Calculated properties

Within DFT-r2SCAN, bulk AlSb (F-43m) in which C substitutes for 6.25% of the Al (N_C = 1.1×10²¹ cm⁻³) (periodic impurity array (q = 0), undoped r2SCAN+rVV10 latt. params., w/o SOC) (remark: not checked against measurements) is found to have a calculated change in the band gap on doping (between the host-like band edges) of -0.015 eV.
Within HSE06 on r2SCAN+rVV10 geometries, V-substituted 2H-MoS2 (P63/mmc, 3.12% of Mo replaced, N_V = 5.8×10²⁰ cm⁻³) (bulk layered compound, periodic impurities in the neutral charge state, lattice vectors from r2SCAN+rVV10 before doping, SOC off) (remark: this method missed its lab check) is found to have a calculated change in the band gap on doping (between the host-like band edges) of -0.095 eV.